First-principles data

| Formula | System | Theory | Remark | Energy relative to bulk rutile (P42/mnm) and isolated H₂O at 0 K [meV per cation] |
|---|---|---|---|---|
| free-standing TiO₂(110) thin film (rutile, P42/mnm, 4 cation layers) | (2×1) surface cell of 38 Å², 5 H₂O adsorbed per side | LDA on r2SCAN+rVV10 geometries | not checked against measurements; these methods wrongly put other TiO2 phases below rutile | -477.7 |